compound; system; method; remark; charge state stable throughout the band gap of Si0.75Ge0.25 [e]
a Si dangling bond (backed by three Si) with P in place of the Si near the interface of SiO2 on Si0.75Ge0.25(001) strained to Si; 0.8 Å into the Si0.75Ge0.25 from interface 2; hybrid DFT (HSE06); "one site in one model; shallow levels aren't counted"; 0.00